Simulation summary

[PBEsol] TaRhGa (P-62m): smallest principal value of the phonon-limited resistivity tensor at 300 K with spin-orbit coupling (SOC) = 46.16 μΩ cm, resistivity anisotropy ρ_max/ρ_min with SOC = 2.51, phonon-limited resistivity at 77 K from the Ziman formula, including spin-orbit coupling = 12.22 μΩ cm, phonon-limited temperature coefficient of resistivity α (300 K, SOC included) = 0.359 % per K, Drude electron collision time at 300 K with spin-orbit effects included = 6.7 fs, unscreened plasma energy ħω_p (PBEsol, spin-orbit interaction included) = 3.09 eV
[PBEsol] PtAg3 (Pm-3m): smallest principal value of the phonon-limited resistivity tensor at 300 K with spin-orbit coupling (SOC) = 3.25 μΩ cm, resistivity anisotropy ρ_max/ρ_min with SOC = 1.00, phonon-limited resistivity at 77 K from the Ziman formula, including spin-orbit coupling = 0.61 μΩ cm, phonon-limited temperature coefficient of resistivity α (300 K, SOC included) = 0.350 % per K, Drude electron collision time at 300 K with spin-orbit effects included = 33.9 fs, unscreened plasma energy ħω_p (PBEsol, spin-orbit interaction included) = 6.67 eV